Sc5AlN6 (P2/m, No. 10) by rMS-RPBEl -> harmonic mean of the directional hole effective masses 0.371 m_e
ordered MgS0.4Se0.2Te0.4 (R3m, No. 160) by r2SCAN -> harmonic mean of the directional hole effective masses 0.542 m_e
C5P4 (R3c, No. 161) by r²SCAN+D3(BJ) -> harmonic mean of the directional hole effective masses 1.369 m_e
BSeF (Amm2) by rVV10 -> harmonic mean of the directional hole effective masses 0.703 m_e, modulus of rigidity (Hill average) 9.89 GPa, E_Hill 25.48 GPa, Poisson's ratio (Hill) 0.288